Simulation summary

Y2SnGe (space group Pm) / MACE-MPA-0 (machine-learned potential) / maximum phonon frequency at Γ (simulation cell): 184.7 cm⁻¹ / mixing energy relative to YSn and YGe in the Cmcm structure: 26.38 meV/atom
W2InGaO8 (space group Imm2) / MACE-MPA-0 (machine-learned potential) / lowest q = 0 optical phonon frequency ν_opt (minus sign if imaginary): 76.16 cm⁻¹
Al2Rh (space group C2/m) / DFT (r2SCAN) / V/N: 14 A^3/atom
CaPd2AsP3 (space group Imm2), +1.2% biaxial strain in the (001) plane / DFT (PBEsol) / ΔE vs. the undeformed cell: 3.408 meV/atom / average of the two in-plane principal stresses (tension taken as positive): 2.279 GPa
AlSbSiS (space group P3m1) / r2SCAN+D3(BJ) (remark: without LO-TO splitting) / highest phonon wavenumber at q = 0 (without LO–TO splitting): 493 cm⁻¹
Ga4NP2As (space group Amm2) / DFT (r2SCAN) / V/N: 18 A^3/atom
MgTiIrIn (space group F-43m) / DFT (PBEsol) / calculated minimum direct band gap: 1.118 eV
Nb2AlMo (space group P4/mmm) / DFT (PBEsol) / V/N: 16 A^3/atom
GdInO3 (space group R-3c) / DFT (PBEsol) / magnetization M: 1.4 Bohr magnetons per atom
InAl5As6 (space group P3m1) / hybrid DFT (HSE06) / calculated E_gap: 1.8 eV
TiRh2Li (space group P4/mmm) / hybrid DFT (HSE06) / formation energy from the elements: -0.8 eV atom⁻¹
Sr4GeS5 (space group I4), at a pressure of 2 GPa / hybrid DFT (HSE06) / ΔV/V0: -3.771 %
Rh3Ni2 (space group C2/m) / DFT (r2SCAN) (remark: without LO-TO splitting) / highest phonon wavenumber at q = 0 (without LO–TO splitting): 246 cm⁻¹
LaZn2HgSi (space group Fmm2) / AM05 / density of states within about 0.4 eV of the Fermi energy: 0.298 states/eV per atom
LaIn2HgSi (space group I4mm) / optB86b-vdW (remark: doubtful: it includes the strain energy of another functional's geometry) / formation energy from the elements: -0.3 eV atom⁻¹
MgHgO2 (space group R-3m), uniaxially strained by -1.2% along [0001] / hybrid DFT (HSE06) / calculated E_gap: 3.2 eV